Task: estimate the at 0 K, r2SCAN result for rubidium lead trifluoride (RbPbF₃) [No. 161].
Answer: max. clamped EO coefficient rij 9.79 pm/V, clamped Pockels figure of merit n³r maximised over direction 42.0 pm/V and highest ratio of constant-strain n³r to relative permittivity along the field 3.54 pm/V

Q: What does at 0 K, r2SCAN give for barium tellurite (BaTeO₃) [No. 160]?
A: The max. clamped EO coefficient rij is 10.24 pm/V, the clamped Pockels figure of merit n³r maximised over direction is 96.6 pm/V and the highest ratio of constant-strain n³r to relative permittivity along the field is 7.13 pm/V.

Task: estimate the at 0 K, r2SCAN result for cesium tetrafluoroaurate(III) (CsAuF₄) [No. 119].
Answer: max. clamped EO coefficient rij 3.41 pm/V, largest n³r at constant strain 9.8 pm/V and clamped n³r/ε in the optimal direction (ε parallel to the applied field) 3.09 pm/V

Task: estimate the at 0 K, r2SCAN result for PbLaGaS4 [P21].
Answer: max. clamped EO coefficient rij 6.45 pm/V, clamped Pockels figure of merit n³r maximised over direction 96.6 pm/V and highest ratio of constant-strain n³r to relative permittivity along the field 6.07 pm/V

Q: What does at 0 K, r2SCAN give for BaVO₂(PO₄) [No. 5]?
A: The max. clamped EO coefficient rij is 9.55 pm/V, the clamped Pockels figure of merit n³r maximised over direction is 53.6 pm/V and the highest ratio of constant-strain n³r to relative permittivity along the field is 5.45 pm/V.

Task: estimate the at 0 K, r2SCAN result for LiCdVO4 [I-4].
Answer: max. clamped EO coefficient rij 2.34 pm/V, largest n³r at constant strain 15.1 pm/V and clamped n³r/ε in the optimal direction (ε parallel to the applied field) 2.28 pm/V

Q: What does at 0 K, r2SCAN give for aluminum orthoarsenate (AlAsO₄) [No. 152]?
A: The max. clamped EO coefficient rij is 0.67 pm/V, the clamped Pockels figure of merit n³r maximised over direction is 2.7 pm/V and the highest ratio of constant-strain n³r to relative permittivity along the field is 0.55 pm/V.

Q: What does at 0 K, the Pockels tensor give for YAl₃C₃ [No. 194]?
A: The max. clamped EO coefficient rij is 0.00 pm/V, the highest ratio of constant-strain n³r to relative permittivity along the field is 0.00 pm/V and the clamped Pockels figure of merit n³r maximised over direction is 0.0 pm/V.

Q: What does at 0 K, r2SCAN+rVV10 give for tetragonal Na₂ZnSnS₄?
A: The max. clamped EO coefficient rij is 2.94 pm/V, the largest n³r at constant strain is 27.2 pm/V and the clamped n³r/ε in the optimal direction (ε parallel to the applied field) is 3.64 pm/V.

Q: What does at 0 K, r2SCAN give for LiBeBN2 [Pmm2]?
A: The max. clamped EO coefficient rij is 4.19 pm/V, the largest n³r at constant strain is 35.9 pm/V and the clamped n³r/ε in the optimal direction (ε parallel to the applied field) is 5.15 pm/V.

Task: estimate the at 0 K, PBEsol result for W₃O₆(BO₃)₂ [No. 1].
Answer: max. clamped EO coefficient rij 116.00 pm/V, largest n³r at constant strain 1350.5 pm/V and highest ratio of constant-strain n³r to relative permittivity along the field 28.85 pm/V

Task: estimate the at 0 K, r2SCAN+rVV10 result for Ca₃PbTi₄O₁₂ [No. 6].
Answer: max. clamped EO coefficient rij 51.52 pm/V, clamped Pockels figure of merit n³r maximised over direction 730.0 pm/V and highest ratio of constant-strain n³r to relative permittivity along the field 7.03 pm/V

Task: estimate the at 0 K, r2SCAN+rVV10 result for beta-silver mercuric iodide.
Answer: max. clamped EO coefficient rij 14.40 pm/V, largest n³r at constant strain 172.9 pm/V and clamped n³r/ε in the optimal direction (ε parallel to the applied field) 19.44 pm/V

Task: estimate the at 0 K, r2SCAN+rVV10 result for KAgCa2Cl6 [R3].
Answer: max. clamped EO coefficient rij 1.63 pm/V, largest n³r at constant strain 7.6 pm/V and clamped n³r/ε in the optimal direction (ε parallel to the applied field) 1.22 pm/V

Q: What does at 0 K, r2SCAN+rVV10 give for Ba₃CaP₂Br₂ [No. 8]?
A: The max. clamped EO coefficient rij is 3.61 pm/V, the clamped Pockels figure of merit n³r maximised over direction is 44.3 pm/V and the highest ratio of constant-strain n³r to relative permittivity along the field is 3.44 pm/V.

Task: estimate the at 0 K, r2SCAN result for RbKTeSe₂ [No. 36].
Answer: max. clamped EO coefficient rij 61.59 pm/V, highest ratio of constant-strain n³r to relative permittivity along the field 107.7 pm/V and clamped Pockels figure of merit n³r maximised over direction 1337.3 pm/V

Task: estimate the at 0 K, r2SCAN result for Sr(OCN)₂ [No. 43].
Answer: max. clamped EO coefficient rij 1.52 pm/V, largest n³r at constant strain 6.0 pm/V and clamped n³r/ε in the optimal direction (ε parallel to the applied field) 1.09 pm/V

Task: estimate the at 0 K, r2SCAN result for SrBiO₂I [No. 107].
Answer: max. clamped EO coefficient rij 8.81 pm/V, largest n³r at constant strain 91.5 pm/V and highest ratio of constant-strain n³r to relative permittivity along the field 5.91 pm/V

Q: What does at 0 K, r2SCAN give for Li₂ZnTeSe [No. 160]?
A: The max. clamped EO coefficient rij is 2.10 pm/V, the clamped Pockels figure of merit n³r maximised over direction is 28.4 pm/V and the highest ratio of constant-strain n³r to relative permittivity along the field is 3.25 pm/V.

Task: estimate the at 0 K, r2SCAN+rVV10 result for BaLaON [No. 9].
Answer: max. clamped EO coefficient rij 13.00 pm/V, clamped Pockels figure of merit n³r maximised over direction 176.5 pm/V and highest ratio of constant-strain n³r to relative permittivity along the field 7.50 pm/V

Task: estimate the at 0 K, r2SCAN result for PbLaAlS₄ [No. 4].
Answer: max. clamped EO coefficient rij 15.02 pm/V, clamped Pockels figure of merit n³r maximised over direction 245.9 pm/V and highest ratio of constant-strain n³r to relative permittivity along the field 6.17 pm/V

Task: estimate the at 0 K, r2SCAN result for Ca₂ScNbO₆ [No. 146].
Answer: max. clamped EO coefficient rij 11.96 pm/V, clamped Pockels figure of merit n³r maximised over direction 106.3 pm/V and highest ratio of constant-strain n³r to relative permittivity along the field 3.69 pm/V

Q: What does at 0 K, r2SCAN give for barium metaphosphate (BaP₂O₆) [No. 1]?
A: The max. clamped EO coefficient rij is 3.74 pm/V, the clamped Pockels figure of merit n³r maximised over direction is 14.9 pm/V and the highest ratio of constant-strain n³r to relative permittivity along the field is 2.30 pm/V.

Q: What does at 0 K, PBEsol give for SrWN₃ [No. 1]?
A: The max. clamped EO coefficient rij is 13.67 pm/V, the largest n³r at constant strain is 391.4 pm/V and the highest ratio of constant-strain n³r to relative permittivity along the field is 21.13 pm/V.

Q: What does at 0 K, the Pockels tensor give for CsHf(OH)₅ [No. 2]?
A: The max. clamped EO coefficient rij is 0.00 pm/V, the highest ratio of constant-strain n³r to relative permittivity along the field is 0.00 pm/V and the clamped Pockels figure of merit n³r maximised over direction is 0.0 pm/V.

Task: estimate the at 0 K, the Pockels tensor result for CsAgI₂ [No. 63].
Answer: max. clamped EO coefficient rij 0.00 pm/V, highest ratio of constant-strain n³r to relative permittivity along the field 0.00 pm/V and clamped Pockels figure of merit n³r maximised over direction 0.0 pm/V

Q: What does at 0 K, r2SCAN give for AgAlCl4 [Pmn21]?
A: The max. clamped EO coefficient rij is 4.10 pm/V, the largest n³r at constant strain is 20.8 pm/V and the highest ratio of constant-strain n³r to relative permittivity along the field is 2.72 pm/V.

Task: estimate the at 0 K, r2SCAN+rVV10 result for Li₃YBr₄Cl₂ [No. 5].
Answer: max. clamped EO coefficient rij 1.17 pm/V, clamped Pockels figure of merit n³r maximised over direction 6.5 pm/V and highest ratio of constant-strain n³r to relative permittivity along the field 0.64 pm/V

Task: estimate the at 0 K, PBEsol result for Pb₂YOF₅ [No. 44].
Answer: max. clamped EO coefficient rij 4.89 pm/V, largest n³r at constant strain 30.5 pm/V and highest ratio of constant-strain n³r to relative permittivity along the field 1.58 pm/V

Q: What does at 0 K, PBEsol give for NaAlWO₅ [No. 9]?
A: The max. clamped EO coefficient rij is 17.60 pm/V, the largest n³r at constant strain is 142.2 pm/V and the highest ratio of constant-strain n³r to relative permittivity along the field is 8.71 pm/V.

Task: estimate the at 0 K, r2SCAN result for AgBiTi2O6 [R3].
Answer: max. clamped EO coefficient rij 26.14 pm/V, clamped Pockels figure of merit n³r maximised over direction 443.7 pm/V and highest ratio of constant-strain n³r to relative permittivity along the field 11.75 pm/V

Q: What does at 0 K, r2SCAN give for RbMoB₃O₈ [No. 1]?
A: The max. clamped EO coefficient rij is 10.94 pm/V, the largest n³r at constant strain is 46.3 pm/V and the clamped n³r/ε in the optimal direction (ε parallel to the applied field) is 7.81 pm/V.